compound & space group & case & functional & remark & m$_{e}$* [mₑ] \\
\hline
Ba2LiAgHfS5 & P-1 & - & DFT (PBEsol) & - & 0.49 \\
SrLiBiTe3 & P21/m & - & DFT (r2SCAN) & - & 0.23 \\
PbThBr$_{6}$ & P$\bar{3}$1c & - & DFT (PBEsol) & - & 1.04 \\
InAuO$_{2}$ & R$\bar{3}$m & - & DFT (r2SCAN) & doubtful: the gap is so narrow that the bands may be inverted & 0.40 \\
Pb$_{3}$P$_{2}$Se$_{6}$ & P$\bar{3}$ & - & DFT (r2SCAN) & - & 0.39 \\
SbNS & P21/c & - & DFT (LDA) & - & 0.61 \\
4H-CdBr$_{2}$ & - & sheet, 2L & r2SCAN+D4 & - & 0.33 \\
Pb$_{2}$SnO$_{4}$ & P1 & - & DFT (LDA) & - & 1.04 \\